formula & symmetry & case & method & remark & result \\
\hline
α-SrSi$_2$ & - & V$_\text{Si}^{0}$ center, 24-atom cell & GGA-PBEsol & - & calculated gap between filled and empty levels 0.000 eV \\
rhombohedral Sb$_2$FeGaO$_6$ & R3 & Ge$_\text{Sb}$ center (site 2 of 2), 1 in 6 & PBEsol+U & doubtful: the moment doesn't fit the electron count, so bands are partly filled on this k-mesh & net spin moment of the cell 15.88 μB; largest spin moment on one atom 4.184 μB \\
monoclinic InAl$_3$As$_4$ & Cm & (010)-oriented surface, 8.2 Å film & GGA-PBEsol & - & ionization potential 5.31 eV \\
δ-WN & P$\bar{6}$m2 & C$_\text{i}^{0}$ center, 36-atom cell, W-rich & SCAN & doubtful: it includes the strain energy of another functional's geometry & defect formation energy 2.25 eV \\
hexagonal NbMoS$_4$ & P$\bar{6}$m2 & Sb$_\text{Mo}$ center, 1 in 4 & PBE+D3(BJ) & - & lattice constant a 3.305 Å; lattice constant c 11.85 Å; mean distance from the doped site to its 6 nearest neighbours 2.566 Å; change in volume per atom 4.222 % \\
In2GaAsSb2 & Imm2 & (010) surface, 13.3 Å film & r²SCAN & - & electron affinity 4.39 eV \\
Cu2GeTe3 & Imm2 & (100) surface, 4.3 Å film & GGA-PBEsol & - & surface energy 0.36 J/m² \\
orthorhombic Sn$_2$GeHfO$_8$ & Pmmm & - & HSE06@PBE & - & calculated band gap 3.11 eV \\
monoclinic Ga$_3$Al$_2$Sb$_5$ & Cm & V$_\text{Sb}^{0}$ center (site 4 of 5), 30-atom cell & GGA-PBE & - & mean outward shift of the defect site's first shell of neighbours -0.328 Å; largest shift of a host atom 0.793 Å \\
monoclinic Mg$_2$AlInP$_2$O$_{10}$ & P2$_1$ & - & RPBE & - & mean electron mass 0.56 electron masses \\
A7 P & R-3m & - & rev-vdW-DF2 & doubtful: differences from other cells or methods may come from unequal k-meshes, smearings or other settings & elastic constant C44 89.41 GPa \\
orthorhombic W$_2$HfTiO$_8$ & Pmmm & - & GGA-PBE & - & density of states within about 0.4 eV of the Fermi level 0.480 states/eV per atom \\
trigonal TaNbN$_2$ & P$\bar{3}$m1 & - & MACE-MPA-0 (machine-learned potential) & - & elastic constant C44 143.9 GPa \\
hexagonal W$_3$MoTe$_8$ & P$\bar{6}$m2 & As$_\text{Te}$ center (site 1 of 4), 12.5% As & PBEsol0 & doubtful: the cells may differ in a second way, such as a distortion that only some of them made, so their differences needn't come from the stated change & net spin moment of the cell 0.125 μB; largest spin moment on one atom 0.061 μB \\
beta-LiAsSe$_2$ & - & (010)-oriented surface, 10.8 Å film & HSE06+D3(BJ) & - & electron affinity 4.17 eV \\
In2GaAs3 & I-4m2 & (100) surface, 6.3 Å film & LDA & doubtful: it includes the strain energy of another functional's geometry & surface energy 0.71 J/m² \\
orthorhombic BaO$_2$ & Pnma & F$_\text{O}$ center (site 2 of 2), 1 in 16 & r²SCAN & - & calculated widest gap near the Fermi level 3.523 eV; calculated gap between filled and empty levels 0.163 eV \\
tetragonal Ca$_2$Au$_2$Pb & P4/mbm & (100)-oriented surface, 7.9 Å film & PET-OMat-S (machine-learned potential) & - & surface energy 0.69 J/m² \\
Mg4TeSSe2 & P2/m & - & PET-OMAD-S (machine-learned potential) & - & volume 20.9 Å³ per atom \\
BSbO4 & I-4 & (100) surface, 9.6 Å film & rSCAN & - & ionization potential 6.97 eV \\
tetragonal SrHfO$_3$ & I4/mcm & Bi$_\text{Sr}$ center, 1 in 8 & GGA-PBEsol & - & net spin moment of the cell 1 μB; largest spin moment on one atom 0.512 μB \\
orthorhombic NbMnP & Pnma & (010)-oriented surface, 3.6 Å film & r²SCAN & - & density of states within about 0.2 eV of the Fermi level 0.650 states/eV per atom; spin polarisation near the Fermi level -18.91 %; largest spin moment on one atom 2.488 μB \\
rhombohedral ScIn$_3$O$_6$ & R3 & - & LDA & doubtful & hole mass (harmonic mean over directions) 1.937 m_e \\
rhombohedral ZrSnGeSi$_3$N$_8$ & R3m & V$_\text{N}^{0}$ center (next to 1 Ge, 2 Si and 1 Zr), 28-atom cell & LDA & doubtful: the moment doesn't fit the electron count, so bands are partly filled on this k-mesh & net spin moment of the cell 0.784 μB; largest spin moment on one atom 0.156 μB \\